Calculated properties

Calculations on the (101) surface of BeZnSn2As4 (I-4) with DFT (r2SCAN) (remark: may be polar) yield a surface energy of 0.84 J/m2.
With r2SCAN+U, we obtain for a (111)-oriented sillenite FeBi25O40 surface (No. 195) (remark: may be polar) a surface energy of 0.57 J/m2.
Calculations on the (11-23) surface of Mn6Co6Ga3Ge (R3m) with DFT (r2SCAN) yield a surface energy of 2.02 J/m2.
Calculations on a (211)-oriented Ga2Zr2Sc surface (No. 127) with DFT (r2SCAN) yield a surface energy of 1.73 J/m2.
With DFT (r2SCAN), we obtain for a (221)-oriented Mn4ZrSi2 surface (No. 136) a surface energy of 1.87 J/m2.
With DFT (r2SCAN), we obtain for the (100) surface of tetragonal Mo5Si3 (I4/mcm) a surface energy of 2.55 J/m2.
Calculations on a (112)-oriented SbSe2 surface (No. 36) with r2SCAN+rVV10 yield a surface energy of 0.36 J/m2.
With DFT (r2SCAN), we obtain for a (001)-oriented GaMgF5 surface (No. 15) (remark: may be polar) a surface energy of 1.03 J/m2.